Computed values

r2SCAN+rVV10 gives the etch step *MoI3 + *I → MoI4(g) (the Mo is an adatom, and takes I from the terrace) on Mo(110) with 3.6 I per nm² on its terrace (1.12 nm² cell) a Mo-I separation at the saddle point (bond formed in the reaction) of 3.80 Å, a Mo–I separation at the saddle point (shortest of 3 bonds broken in the reaction) of 2.75 Å, a length of the longest of 3 scissile Mo-I bonds in the transition-state geometry of 3.64 Å and a lower bound on the imaginary-mode wavenumber of the transition state of 43 cm⁻¹.